First-principles data

Calculations on the W + W system (two neutral atoms in free space) (collision: head-on, energy: CM frame, electronic state: lowest found) with scalar-relativistic ωB97M-V (remark: not checked against measurements) yield a r_min(E = 300 eV) of 0.975 angstrom, a r_min(E = 1000 eV) of 0.755 angstrom and a r_min(E = 3000 eV) of 0.576 angstrom. Calculations on the isolated neutral Nb–Sb diatomic system (collision: head-on, energy: CM frame, electronic state: lowest found) with scalar-relativistic LDA (remark: not checked against measurements) yield a r_min(E = 1 eV) of 1.936 angstrom, a r_min(E = 3 eV) of 1.874 angstrom, a r_min(E = 10 eV) of 1.722 angstrom, a r_min(E = 30 eV) of 1.503 angstrom, a r_min(E = 100 eV) of 1.215 angstrom and a r_min(E = 300 eV) of 0.947 angstrom. With scalar-relativistic MP2, we obtain for the isolated neutral H–Rb diatomic system (collision: head-on, energy: CM frame, electronic state: lowest found) (remark: not checked against measurements; less sure, as one determinant describes the pair poorly) a r_min(E = 30 eV) of 0.764 angstrom. With scalar-relativistic PBE0, we obtain for the isolated neutral Li–Hf diatomic system (collision: head-on, energy: CM frame, electronic state: lowest found) (remark: not checked against measurements) a r_min(E = 300 eV) of 0.529 angstrom, a r_min(E = 1000 eV) of 0.3453 angstrom and a r_min(E = 3000 eV) of 0.2175 angstrom. With scalar-relativistic LDA, we obtain for the isolated neutral Br–Ag diatomic system (collision: head-on, energy: CM frame, electronic state: lowest found) (remark: not checked against measurements) a r_min(E = 1000 eV) of 0.654 angstrom and a r_min(E = 3000 eV) of 0.4664 angstrom. Calculations on the Tc + Tc system (two neutral atoms in free space) (collision: head-on, energy: CM frame, electronic state: lowest found) with scalar-relativistic Hartree-Fock (remark: not checked against measurements) yield a r_min(E = 10 eV) of 1.622 angstrom, a r_min(E = 30 eV) of 1.364 angstrom, a r_min(E = 100 eV) of 1.121 angstrom, a r_min(E = 300 eV) of 0.906 angstrom, a r_min(E = 1000 eV) of 0.680 angstrom and a r_min(E = 3000 eV) of 0.4817 angstrom. Calculations on the isolated neutral S–Fe diatomic system (collision: head-on, energy: CM frame, electronic state: lowest found) with scalar-relativistic MP2 (remark: not checked against measurements; far from CCSD(T), as second order isn't enough) yield a r_min(E = 10 eV) of 1.314 angstrom and a r_min(E = 30 eV) of 1.118 angstrom. With scalar-relativistic ωB97M-V, we obtain for an isolated pair of neutral Re and Pt atoms (lowest electronic state found, head-on collision, by centre-of-mass energy) (remark: not checked against measurements) a r_min(E = 1000 eV) of 0.772 angstrom and a r_min(E = 3000 eV) of 0.586 angstrom. Calculations on the isolated neutral Rh–Pd diatomic system (collision: head-on, energy: CM frame, electronic state: lowest found) with scalar-relativistic MP2 (remark: not checked against measurements; less sure, as one determinant describes the pair poorly) yield a r_min(E = 1 eV) of 1.852 angstrom, a r_min(E = 3 eV) of 1.757 angstrom, a r_min(E = 10 eV) of 1.591 angstrom and a r_min(E = 3000 eV) of 0.4982 angstrom. Calculations on an isolated pair of neutral H and Au atoms (lowest electronic state found, head-on collision, by centre-of-mass energy) with scalar-relativistic PBE0 (remark: not checked against measurements) yield a r_min(E = 1000 eV) of 0.2261 angstrom and a r_min(E = 3000 eV) of 0.1319 angstrom. Calculations on the isolated neutral Ni–As diatomic system (collision: head-on, energy: CM frame, electronic state: lowest found) with scalar-relativistic PBE0 (remark: not checked against measurements) yield a r_min(E = 1 eV) of 1.687 angstrom, a r_min(E = 3 eV) of 1.595 angstrom, a r_min(E = 10 eV) of 1.430 angstrom, a r_min(E = 30 eV) of 1.227 angstrom, a r_min(E = 100 eV) of 0.994 angstrom and a r_min(E = 300 eV) of 0.785 angstrom. With scalar-relativistic MP2, we obtain for the isolated neutral Cd–Tl diatomic system (collision: head-on, energy: CM frame, electronic state: lowest found) (remark: not checked against measurements) a r_min(E = 300 eV) of 1.024 angstrom. With scalar-relativistic ωB97M-V, we obtain for the isolated neutral Ga–Ag diatomic system (collision: head-on, energy: CM frame, electronic state: lowest found) (remark: not checked against measurements) a r_min(E = 1000 eV) of 0.625 angstrom and a r_min(E = 3000 eV) of 0.4527 angstrom. With scalar-relativistic MP2, we obtain for the isolated neutral B–As diatomic system (collision: head-on, energy: CM frame, electronic state: lowest found) (remark: not checked against measurements) a r_min(E = 1000 eV) of 0.3458 angstrom and a r_min(E = 3000 eV) of 0.2082 angstrom. With scalar-relativistic ωB97M-V, we obtain for the isolated neutral O–Mn diatomic system (collision: head-on, energy: CM frame, electronic state: lowest found) (remark: not checked against measurements) a r_min(E = 1000 eV) of 0.3723 angstrom and a r_min(E = 3000 eV) of 0.231 angstrom. With scalar-relativistic LDA, we obtain for the isolated neutral Se–Bi diatomic system (collision: head-on, energy: CM frame, electronic state: lowest found) (remark: not checked against measurements) a r_min(E = 300 eV) of 0.957 angstrom, a r_min(E = 1000 eV) of 0.710 angstrom and a r_min(E = 3000 eV) of 0.517 angstrom. With scalar-relativistic CCSD(T), we obtain for the isolated neutral Mn–Kr diatomic system (collision: head-on, energy: CM frame, electronic state: lowest found) (remark: not checked against measurements) a r_min(E = 1 eV) of 2.462 angstrom, a r_min(E = 3 eV) of 2.032 angstrom, a r_min(E = 10 eV) of 1.656 angstrom, a r_min(E = 30 eV) of 1.346 angstrom, a r_min(E = 100 eV) of 1.043 angstrom and a r_min(E = 300 eV) of 0.805 angstrom. Calculations on an isolated pair of neutral He and Na atoms (lowest electronic state found, head-on collision, by centre-of-mass energy) with scalar-relativistic Hartree-Fock (remark: not checked against measurements) yield a r_min(E = 1000 eV) of 0.1462 angstrom and a r_min(E = 3000 eV) of 0.0699 angstrom. With scalar-relativistic r2SCAN, we obtain for an isolated pair of neutral Ti and Mn atoms (lowest electronic state found, head-on collision, by centre-of-mass energy) (remark: not checked against measurements; r2SCAN's free Ti atom has a configuration that isn't the lowest in CCSD(T)) a r_min(E = 1 eV) of 1.445 angstrom, a r_min(E = 3 eV) of 1.363 angstrom, a r_min(E = 10 eV) of 1.238 angstrom, a r_min(E = 30 eV) of 1.082 angstrom and a r_min(E = 100 eV) of 0.875 angstrom. Calculations on the isolated neutral Te–Hf diatomic system (collision: head-on, energy: CM frame, electronic state: lowest found) with scalar-relativistic r2SCAN (remark: not checked against measurements; lacks spin-orbit coupling, which matters here) yield a r_min(E = 1 eV) of 1.976 angstrom, a r_min(E = 3 eV) of 1.914 angstrom, a r_min(E = 10 eV) of 1.768 angstrom, a r_min(E = 30 eV) of 1.550 angstrom and a r_min(E = 100 eV) of 1.254 angstrom. Calculations on an isolated pair of neutral Fe and Ni atoms (lowest electronic state found, head-on collision, by centre-of-mass energy) with scalar-relativistic LDA (remark: not checked against measurements) yield a r_min(E = 1 eV) of 1.487 angstrom, a r_min(E = 3 eV) of 1.430 angstrom, a r_min(E = 10 eV) of 1.301 angstrom, a r_min(E = 30 eV) of 1.129 angstrom, a r_min(E = 100 eV) of 0.915 angstrom and a r_min(E = 300 eV) of 0.713 angstrom. With scalar-relativistic r2SCAN, we obtain for the isolated neutral Al–Re diatomic system (collision: head-on, energy: CM frame, electronic state: lowest found) (remark: not checked against measurements; lacks spin-orbit coupling, which matters here) a r_min(E = 1 eV) of 1.825 angstrom, a r_min(E = 3 eV) of 1.725 angstrom, a r_min(E = 10 eV) of 1.537 angstrom, a r_min(E = 30 eV) of 1.303 angstrom and a r_min(E = 100 eV) of 1.028 angstrom. With scalar-relativistic PBE0, we obtain for the isolated neutral Tc–Os diatomic system (collision: head-on, energy: CM frame, electronic state: lowest found) (remark: not checked against measurements) a r_min(E = 300 eV) of 0.948 angstrom, a r_min(E = 1000 eV) of 0.721 angstrom and a r_min(E = 3000 eV) of 0.530 angstrom. With scalar-relativistic Hartree-Fock, we obtain for the isolated neutral Al–Mo diatomic system (collision: head-on, energy: CM frame, electronic state: lowest found) (remark: not checked against measurements) a r_min(E = 1 eV) of 2.224 angstrom, a r_min(E = 3 eV) of 1.963 angstrom, a r_min(E = 10 eV) of 1.617 angstrom, a r_min(E = 30 eV) of 1.313 angstrom, a r_min(E = 100 eV) of 1.018 angstrom and a r_min(E = 300 eV) of 0.748 angstrom.